Computed values

1. Zn diffusion along the Σ5 twist grain boundary on the (001) plane of fcc Cu: r²SCAN (remark: this method missed its lab check) relative energy of substitutional Zn, referenced to the most stable Zn state there 0.00 eV, ΔE(Zn_Cu–V_Cu) vs. the lowest-energy Zn configuration there 0.54 eV, energy of interstitial or interstitialcy Zn above the most favourable Zn configuration there 0.65 eV